When an extra Bi atom in amorphous Ti37Al27C36 (relaxed from the largest voids, mean over sites) is calculated with RPBE on r²SCAN geometries (remark: not checked against measurements; a learned potential made the glass; an estimate, as the glass settled further at some sites), the solution energy with respect to elemental bulk Bi is 2.02 eV.
When Br bound to the Al vacancy in Al3Sc (Pm-3m) (4 Sc and 8 Al around Br, counting Al vacancy formation relative to pure Al, Br supplied by HBr with loss of H2) is calculated with RPBE on rescaled r²SCAN geometries (remark: not checked against measurements), the heat of solution without zero-point correction is 2.61 eV and the dissolution energy with r2SCAN zero-point correction is 2.60 eV.
We ran r²SCAN on an extra Li atom in amorphous W36Si14N50 (relaxed from the largest voids, mean over sites) (remark: not checked against measurements; a learned potential made the glass; an estimate, as the glass settled further at some sites) and found that its solution energy with respect to elemental bulk Li is -1.75 eV.
When nickel interstitial in amorphous Zr2Al2O7 (q = +1, EF = Eg/2 above the VBM, average of the lowest-energy sites of all cells) is calculated with DD-PBE0 on r²SCAN geometries (remark: not checked against measurements; a learned potential made the glass), the dissolution energy with respect to a free Ni atom is -3.08 eV.
We ran RPBE on r²SCAN geometries on a Ge_Au center in AuAl2 (Fm-3m) (remark: not checked against measurements) and found that its solution energy of Ge relative to bulk Ge and bulk Au is 1.53 eV.
When a Ni_Si center in RuSi (Pm-3m) (rich limits from the elemental reference phases or the onset of spontaneous vacancy formation, neglecting secondary compound phases) is calculated with RPBE on r²SCAN geometries (remark: not checked against measurements; may not be converged with the cell's size), the Ni impurity formation energy in the Ru-rich limit, referenced to bulk Ni is 0.41 eV and the Ni impurity formation energy in the Si-rich limit, referenced to bulk Ni is 0.88 eV.
We ran RPBE on r²SCAN geometries on an Ir_Ti center in TiAlN2 (I41/amd) (alloy with ordered site occupancies) (remark: not checked against measurements) and found that its solution energy of Ir relative to bulk Ir and bulk Ti is 5.42 eV.
We ran RPBE on r²SCAN geometries on bismuth interstitial in amorphous Ta40W35Si25 (starting positions at the largest voids, after relaxation, mean over sites) (remark: not checked against measurements; a learned potential made the glass; the glass settled further at some sites) and found that its solution energy with respect to elemental bulk Bi is 3.33 eV.
When Br trapped at a vacancy in W (Pm-3n) (the lowest of the inequivalent W sites, Br next to 10 W, including the vacancy's formation, Br taken from Br2 gas) is calculated with RPBE on rescaled r²SCAN geometries (remark: not checked against measurements), the heat of solution without zero-point correction is 5.17 eV and the dissolution energy with r2SCAN zero-point correction is 5.19 eV.
When a S_i center in Ru2Al3 (I4/mmm) (ground-state configuration, S adjacent to 2 Al and 4 Ru, for H2S reacting to give dissolved S and free H2) is calculated with r²SCAN (remark: not checked against measurements), the heat of solution without zero-point correction is 2.48 eV and the dissolution energy including zero-point vibrational energy is 2.42 eV.
We ran r²SCAN on r²SCAN+rVV10 geometries on one Ne atom in a-GeS2 (guest in the most stable position of one cell, its centre 3.22 Å from the nearest atom of the empty glass, nearest guest–host pair Ne–S at 3.23 Å) (remark: not checked against measurements; a learned potential made the glass; a lower site may be missing) and found that its energy of solution from the gas phase (negative if energetically favourable) is -0.05 eV.
When a Co_Si center in MoSi2 (I4/mmm) is calculated with PBEsol on r²SCAN geometries (remark: not checked against measurements; may not be converged with the cell's size), the solution energy of Co relative to bulk Co and bulk Si is 2.35 eV.
When an extra Ta atom in amorphous Si2N2O (charge +1, Fermi level at mid-gap, mean over cells' lowest sites) is calculated with r²SCAN+rVV10 on r²SCAN geometries (remark: not checked against measurements; a learned potential made the glass; the guest binds to a flaw of the glass in some cells; the glass settled further in some cells), the solution energy with respect to elemental bulk Ta is 1.68 eV and the dissolution energy with respect to a free Ta atom is -6.62 eV.
When Sc on Co's site in CoSi2 (Fm-3m) is calculated with r²SCAN (remark: not checked against measurements), the solution energy of Sc relative to bulk Sc and bulk Co is 2.97 eV.
We ran PBEsol on r²SCAN geometries on Cd on Nb's site in NbN (P-6m2) (rich limits set by the pure elements or spontaneous vacancies, ignoring other compounds) (remark: not checked against measurements; a structure wasn't relaxed in its final electronic state) and found that its Cd impurity formation energy in the Nb-rich limit, referenced to bulk Cd is 5.17 eV and its Cd impurity formation energy in the N-rich limit, referenced to bulk Cd is 2.51 eV.
We ran PBEsol on r²SCAN geometries on an extra Au atom in amorphous HfO2 (charge +1, Fermi level at mid-gap, mean over cells' lowest sites) (remark: not checked against measurements; a learned potential made the glass; this method may prefer other sites) and found that its solution energy with respect to elemental bulk Au is 1.96 eV and its dissolution energy with respect to a free Au atom is -1.78 eV.